optB86b-vdW on r²SCAN geometries gives Ni migration by the vacancy mechanism in VN (P-6m2) (on V's site, paired with a vacancy of V) (remark: not checked against measurements; activation energies built on it missed their lab check) an E_m in the (001) plane of 2.23 eV, an upper bound on the migration barrier for three-dimensional diffusion of 2.87 eV and a peak energy of the highest impurity–vacancy exchange step, measured from the most strongly bound impurity–vacancy pair of 1.85 eV.
optB86b-vdW on r²SCAN geometries predicts that solute Mo atoms in ZrC (#225) (rich limits from the elemental reference phases or the onset of spontaneous vacancy formation, neglecting secondary compound phases) (remark: the same calculation in r2SCAN missed its lab check; this route is in doubt) has an activation energy for Zr-vacancy-mediated diffusion at equilibrium under Zr-rich conditions, referenced to the most stable site of 12.49 eV and a C-rich equilibrium activation enthalpy of diffusion via V_Zr, with its most stable site as the zero of energy of 11.30 eV.
r²SCAN+rVV10 gives a neutral Al atom on Si's site in Br-covered Si(001)-2×1 (2.36 nm² cell) (remark: this method missed its lab check) a surface-layer segregation energy, referenced to the ninth layer, negative if favourable of -0.76 eV, a segregation energy from layer 9 to layer 2, negative if favorable of -0.02 eV, a third-layer segregation energy between the dimer rows, referenced to the ninth layer, negative if favourable of -0.22 eV, a segregation energy from layer 9 to layer 3 (beneath a dimer row), negative if favorable of 0.11 eV, an energy change on moving the atom from the ninth to the fourth layer, between dimer rows of -0.15 eV and a segregation energy from the ninth to the fourth atomic layer (under a dimer row), negative if favourable of 0.10 eV.
rev-vdW-DF2 predicts that cyclo[CCHCHCHCH] adsorbed on Si-terminated MnP-type RhSi(011) (axes b < a < c) precovered with 15.2 Si per nm² (supercell area of 1.58 nm²) has a shortest C–Si bond length between adsorbate and surface of 1.86 Å, a maximum C-C bond length within the adsorbate of 1.50 Å and a d_max(C-H) within the adsorbate of 1.10 Å.
HSE06-D3(BJ) on r²SCAN+rVV10 geometries predicts that one B atom on free-standing monolayer h-BN with a six-atom hole (one ring) whose 6 rim atoms each carry one H (at the transition state for passing through) (remark: bonds of the sheet break open; changing places with one of the sheet's atoms may be far easier) has a total magnetic moment of 1 Bohr magnetons and a calculated Γ-point band gap (72-atom sheet supercell) of 2.29 eV.
DFT-r2SCAN predicts that an H on metal at interstitial H (charge -1) in a-InZnO (In:Zn = 2:1) (remark: such values missed their lab check, which had only other elements; a learned potential made the glass; some sites may ionize in a larger cell; some sites aren't minima in HSE06; some sites include a lasting rearrangement of the glass; most sites probably have a lower form) has a ⟨abs(C_Q)⟩ of ²H over 4 sites bonded to 2 Zn of 0.057 MHz.
TASK on r²SCAN geometries gives AlAs (F-43m) with C on 1.56% of the As sites (3.4×10²⁰ cm⁻³) (periodic array of neutral dopants, at the undoped r2SCAN lattice, no spin-orbit coupling) (remark: not checked against measurements) a hole–dopant scattering potential (rms matrix element × cell volume) for states 0.48 Å⁻¹ apart and 0.13 eV from the band edge of 6 eV Å³.
ωB97M-V/C-PCM//B3LYP-D4 gives the aqueous cleavage of the Ti-N bond of Ti(OOH)(OH)2-NHTi(OH)3 (a cluster model of titanium nitride in peroxide) by HO2⁻ (keeping its O-O bond) (3 further explicit waters, etchant at 1 mol/L, a path on which the metal first binds the new group) (remark: this method missed its lab check; includes the metal's uptake of water; the metal may hold too few waters; forms with a further bridge, which can be much lower, were left out) a ΔG(separated reactants → reactant complex) at 25 °C of -58.3 kJ mol⁻¹, a G_rel of the 1st intermediate (intact bond, new metal-bound group other than H2O, T = 25 °C, referenced to separated reactants) of -55.4 kJ mol⁻¹, a free energy of the hydrogen-transfer transition state TS2 with respect to the isolated reactants at 25 °C of -44.0 kJ mol⁻¹, a relative Gibbs energy ΔG of INT2 (bond uncleaved, incoming non-water group bound to the metal, 25 °C, separated reactants as zero) of -78.1 kJ mol⁻¹ and a ΔG‡ for H transfer via TS3 measured from the separated reactants at 25 °C of -85.2 kJ mol⁻¹.
ωB97M-V//ωB97X-D3(BJ) gives the gas-phase dissociative ionization e⁻ + Cr(CO)5(NCMe) → Cr(CO)4(NCMe)⁺ + CO + 2 e⁻ (NCMe: acetonitrile) (remark: not checked against measurements; far from the other functionals; the double hybrid and the other functionals disagree; a ground state's spin is unsure) a thermochemical reaction threshold ΔE(0 K) of 7.65 eV.
DFT-r2SCAN predicts that the Cu3Pt (100) surface (#221) (L1₂, slab thickness 18.4 Å, (1×1) cell, cleavage-plane spacing 1.84 Å, terminations Cu–Pt and Cu, Cu on the Cu–Pt face, 1.81 Å below the top atom) has an outward displacement from the ideal bulk position of 0.02 Å, an in-plane displacement from the bulk position of 0.00 Å, a partial charge from Bader analysis of 0.26 e and a nearest-neighbor Cu-Cu distance of 2.57 Å.
one-shot HSE06 on r²SCAN+rVV10 orbitals and geometries gives a substrate-free HfO2 film with a thickness of 6 cation layers, cut parallel to the (001) plane of the polar Pca21 crystal (polar along c, 1×2 in-plane supercell, 2 ion pairs adsorbed (OH⁻ on the positive side, H⁺ on the negative side), 2 substitutional lutetium on hafnium sites and 1 oxygen vacancy per 52 Å² supercell, dopants in the cation plane nearest the negative polar surface) (remark: the same calculation in r2SCAN+rVV10 missed its lab check; includes a rearrangement of a face with the dopants in the middle) a segregation energy of Lu from the film's middle, negative if favorable of -0.112 eV per Lu.
rev-vdW-DF2 gives the band of the symmetric C-H stretch of CH3 bonded to Si (the lower in wavenumber of 2 such; one mode per cell) at the reacting site after the step SiMe3(NMe2) → SiMe3* + NMe2* on clean GaN(10-10) (1.0 nm² surface cell) (remark: the product may have lower forms) a ν̃_harm of 2888 cm⁻¹.